First-principles data

## PbSnSe2 (P4/nmm), (100)-oriented surface, 6.5 Å thin film
LDA results
remark: doubtful: it includes the strain energy of another functional's geometry
specific surface energy: 0.51 J/m2

## alpha-titanium (P6_3/mmc), (0001)-oriented surface, 13.8 Å thin film
PBEsol results
specific surface energy: 2.17 J/m2
experiment: Ti (P63/mmc): mean surface energy = 1.7 J/m²

## Cu2InAlO4 (P-3m1), (11-20)-oriented surface, 4.6 Å thin film
PBEsol results
specific surface energy: 1.03 J/m2

## chalcopyrite cadmium germanium diarsenide, (110)-oriented surface, 4.2 Å thin film
SevenNet-l3i5 (machine-learned potential) results
specific surface energy: 0.40 J/m2

## CdZnSSe (P3m1), (11-20)-oriented surface, 6.1 Å thin film
LDA results
remark: doubtful: it includes the strain energy of another functional's geometry
specific surface energy: 0.40 J/m2

## yttrium tetraboride (P4/mbm), (100)-oriented surface, 7.0 Å thin film
r2SCAN results
remark: doubtful: it includes the strain energy of another functional's geometry
specific surface energy: 2.57 J/m2

## PdNiGeSi (P2_1/m), (010)-oriented surface, 3.4 Å thin film
LDA results
remark: doubtful: it includes the strain energy of another functional's geometry
specific surface energy: 1.58 J/m2

## Mg4SeTe3 (P3m1), (11-20)-oriented surface, 11.3 Å thin film
r2SCAN+rVV10 results
remark: doubtful: it includes the strain energy of another functional's geometry
specific surface energy: 0.43 J/m2

## CoFe (R-3m), (11-20) surface, 7.5 Å film
PBE results
remark: doubtful: it includes the strain energy of another functional's geometry
specific surface energy: 2.34 J/m2

## HfWO4 (P2_1), (001)-oriented surface, 10.3 Å thin film
SevenNet-0 (machine-learned potential) results
specific surface energy: 1.63 J/m2

## Co2AgCu4 (C2/m), (100)-oriented surface, 15.8 Å thin film
EAM (force field) results
specific surface energy: 1.80 J/m2

## PtCu4 (Immm), (001)-oriented surface, 6.5 Å thin film
r2SCAN results
specific surface energy: 1.96 J/m2

## InAl2P2As (P3m1), (11-20)-oriented surface, 4.0 Å thin film
r2SCAN results
remark: doubtful: it includes the strain energy of another functional's geometry
specific surface energy: 0.67 J/m2

## Au (Fm-3m), (111) surface, 4.7 Å film
EAM (force field) results
specific surface energy: 0.51 J/m2
experiment: Au (Fm-3m): mean surface energy = 1.41 J/m² (at melting point, in vacuum, zero creep)

## Ge2STe (Cm), (010) surface, 6.0 Å film
PBE results
specific surface energy: 0.29 J/m2

## MnFe (P4/mmm), (110)-oriented surface, 6.9 Å thin film
PBEsol results
remark: doubtful
specific surface energy: 3.82 J/m2

## titanium monosilicide (Cmmm), (010)-oriented surface, 8.3 Å thin film
PBEsol results
specific surface energy: 1.39 J/m2

## PtSn4 (Ccce), (001)-oriented surface, 12.8 Å thin film
PBE results
remark: doubtful: it includes the strain energy of another functional's geometry
specific surface energy: 0.60 J/m2

## RuIn3 (P4_2/mnm), (001)-oriented surface, 10.8 Å thin film
PBE results
remark: doubtful: it includes the strain energy of another functional's geometry
specific surface energy: 1.27 J/m2

## B1 baria, (110)-oriented surface, 7.8 Å thin film
rigid-ion Morse (force field) results
specific surface energy: 1.00 J/m2

## In2Ga3As5 (C2), (100)-oriented surface, 18.5 Å thin film
AM05 results
remark: doubtful: it includes the strain energy of another functional's geometry
specific surface energy: 0.79 J/m2

## RuAs4 (P21/c), (010) surface, 7.6 Å film
r2SCAN+rVV10 results
remark: doubtful: it includes the strain energy of another functional's geometry
specific surface energy: 1.51 J/m2

## InGaAlN3 (P3m1), (11-20) surface, 4.9 Å film
PET-OMat-S (machine-learned potential) results
specific surface energy: 1.56 J/m2

## C49 titanium disilicide, (001)-oriented surface, 7.1 Å thin film
PW91 results
remark: doubtful: it includes the strain energy of another functional's geometry
specific surface energy: 1.54 J/m2